Simulation summary

When the (100) face of tetragonal AsNpS in P4/nmm, tetragonal (film thickness 5.7 Å) is calculated with optB86b-vdW+SOC, the work function is 4.09 eV.
When the (100) surface of HfCoGe in Pnma (9.6 Å film) is calculated with HSE06, the work function is 4.78 eV.
When the (100) surface of Ir3Rh in I4/mmm (3.8 Å film) is calculated with BLYP, the work function is 4.93 eV.
When the (110) face of cubic CrMnTiV in F-43m, cubic (film thickness 8.2 Å) is calculated with r²SCAN+rVV10, the work function is 4.77 eV.
When the (001) face of monoclinic Au3CuIn in P2_1/c, monoclinic (film thickness 12.5 Å) is calculated with r2SCAN, the work function is 4.55 eV.
When the (110) surface of Hf2ZnIn in P4/mmm (8.5 Å film) is calculated with PBEsol, the work function is 3.98 eV.
We ran vdW-DF2 on the (110) surface of Hf5NbRh4 in P4/mmm (7.0 Å film) and found that its work function is 4.41 eV.
When the (0001) face of trigonal Cl6K2Nb in P-3m1, trigonal (film thickness 11.3 Å) is calculated with r2SCAN, the work function is 4.07 eV.
When a neutral Se vacancy in a sheet of ordered HfS1.6Se0.4 (periodic cell with 30 atoms) is calculated with TASK (remark: doubtful), the work function is 4.51 eV.
We ran HSE06 on a slab cut parallel to the (110) plane of InPtZn (ca. 11 Å thick) and found that its work function is 4.28 eV.
We ran PBEsol on the (100) face of tetragonal Ni6S2Si in I4mm, tetragonal (film thickness 3.5 Å) and found that its work function is 4.81 eV.
When the (100) face of rhombohedral Ni2Pd2Zn3 in R-3m, rhombohedral (film thickness 10.0 Å) is calculated with HSE06, the work function is 4.25 eV.
When a slab cut parallel to the (110) plane of NbTaVW (~11 Å thick, outermost Nb replaced by Mo) is calculated with PBEsol, the work function is 4.72 eV.
When the (11-20) face of trigonal Cu7Pd2 in P-31m, trigonal (film thickness 9.0 Å) is calculated with PBEsol, the work function is 4.79 eV.
When the (110) face of tetragonal Sc4Zr in I4/m, tetragonal (film thickness 5.1 Å) is calculated with HISS, the work function is 2.92 eV.
We ran HSE06 on the (010) face of orthorhombic CoV5 in Cmmm, orthorhombic (film thickness 18.3 Å) and found that its work function is 5.00 eV.
We ran r2SCAN on the (110) surface of VIrCoAl in F-43m (8.3 Å film) (remark: doubtful) and found that its work function is 4.73 eV.
We ran PBEsol on the (010) surface of La2InGe in Amm2 (6.9 Å film) (remark: doubtful: the cell's symmetry or starting geometry may have kept it from a lower structure) and found that its work function is 3.22 eV.
We ran PBEsol on the (100) face of orthorhombic AlTi4 in Imma, orthorhombic (film thickness 8.8 Å) and found that its work function is 4.28 eV.
When the (110) face of cubic GaMnNiRu in F-43m, cubic (film thickness 6.2 Å) is calculated with HSE06, the work function is 4.25 eV.
We ran r²SCAN-L on the (001) face of monoclinic Ca8Mg2Rh in C2/m, monoclinic (film thickness 6.7 Å) and found that its work function is 3.02 eV.
We ran HSE12s on a (100) film of Mn5Ge (about 7 Å thick) (remark: doubtful) and found that its work function is 3.86 eV.
When the (10-10) face of rhombohedral Ga3MgNi4 in R-3m, rhombohedral (film thickness 4.7 Å) is calculated with LDA (remark: doubtful: the cells may differ in a second way, such as a distortion that only some of them made, so their differences needn't come from the stated change), the work function is 4.01 eV.
We ran LDA on the (110) face of tetragonal MoV2 in I4/mmm, tetragonal (film thickness 8.5 Å) and found that its work function is 5.14 eV.
We ran rVV10 on a two-dimensional crystal of trigonal Nb2Se3 in P3m1, trigonal (1-layer-thick film) (remark: doubtful) and found that its work function is 5.24 eV.
When a slab cut parallel to the (110) plane of CdLu (~13 Å thick, outermost Cd replaced by Hg) is calculated with HSE06, the work function is 3.81 eV.
We ran HSE06 on the (110) face of tetragonal Rh8Sn in I4/mmm, tetragonal (film thickness 11.5 Å) and found that its work function is 4.95 eV.
When the (11-20) face of rhombohedral Co5Pd3 in R3m, rhombohedral (film thickness 6.5 Å) is calculated with r2SCAN, the work function is 4.47 eV.
When a slab cut parallel to the (001) plane of AsSc (~14 Å thick, outermost Sc replaced by Lu) is calculated with r²SCAN-L (remark: doubtful), the work function is 3.99 eV.
We ran r²SCAN+D3(BJ) on the (110) face of tetragonal Au3InSb2 in I4/mmm, tetragonal (film thickness 8.4 Å) and found that its work function is 4.38 eV.
We ran HISS+SOC on the (110) surface of NbNi4Al5 in P4/mmm (8.1 Å film) and found that its work function is 4.69 eV.
We ran r2SCAN on the (110) surface of WMoGe2Si2 in P4/mmm (9.2 Å film) and found that its work function is 4.30 eV.